Computed values

BaCuCrTe3 (barium copper chromium telluride) [P21/m] / PBEsol+SOC / largest spin moment on one atom 3.125 μB / largest orbital moment on one atom, in size 0.026 μB
Mo3B2 (molybdenum boride) [P4/mbm], substitutional palladium impurity at the molybdenum site (6-fold site), 1 in 18 / TM / density of states within about 0.4 eV of the Fermi level 0.498 states/eV per atom
Pb3SnS2Se2 [Cmmm], neutral selenium monovacancy, 32-atom cell / r2SCAN / mean outward shift of the defect site's first shell of neighbours -0.124 Å / largest shift of a host atom 0.326 Å
tantalum triselenide [P21/m], substitutional platinum impurity at the tantalum site (site 2 of 2), 1 in 8 / HSE06 / density of states within about 0.4 eV of the Fermi level 0.229 states/eV per atom
Ti6In2O (titanium indium oxide) [Fm-3m] / SevenNet-l3i5 (machine-learned potential) / shear modulus (Hill average) 38.99 GPa / Young's modulus (Hill average) 106.2 GPa / elastic constant C11 164.5 GPa / elastic constant C12 109.9 GPa / elastic constant C44 49.50 GPa / Poisson's ratio (Hill average) 0.362
ordered InSbSe0.5Te2.5 [Cm] / r2SCAN (remark: doubtful: the average over energy may be far from the value at the Fermi level itself, and can even change the other way) / density of states within about 0.4 eV of the Fermi level 0.146 states/eV per atom
Sc-Ru-Ir-Al compound Sc3Ru2IrAl3 [P-62m], (10-10)-oriented surface, 11.7 Å film / LDA / work function 3.67 eV
chalcopyrite copper gallium ditelluride, substitutional tin impurity at the copper site, 1 in 8 / PBEsol / substitution energy 1.70 eV
NiSi [Pmmn], Au substituting for Si, 1 in 16 / r2SCAN / substitution energy 1.34 eV
WTiO4 (tungsten titanium oxide) [I41md] / PET-OMAD-S (machine-learned potential) (remark: without LO-TO splitting) / top optical phonon 742 cm-1
Ir-Rh-Pt compound Ir2Rh9Pt [P4/mmm], neutral rhodium monovacancy (site 4 of 4), 48-atom cell, from the pure elements / HSE06 (remark: doubtful: it includes the strain energy of another functional's geometry) / defect formation energy 1.89 eV
FrMnBr3 [P63/mmc], (10-10) surface, 13.2 Å film / r2SCAN (remark: not the ground state) / largest spin moment on one atom 4.594 μB
ordered Mg0.2Cd0.8Te(11-20) slab [R3m], 4.6 Å film / HSE06 / calculated band gap 2.90 eV
ordered Ta0.75Nb0.25AsSe [C2] / HSE06 / volume 18.6 Å³/atom
Au-In compound Au8In3 [C2/m], substitutional tin impurity at the indium site (next to 11 Au and 1 In), 1 in 9 / PBEsol / density of states within about 0.4 eV of the Fermi level 0.278 states/eV per atom
NbVInC (niobium vanadium indium carbide) [P-3m1] / r2SCAN+rVV10 / density of states within about 0.4 eV of the Fermi level 0.551 states/eV per atom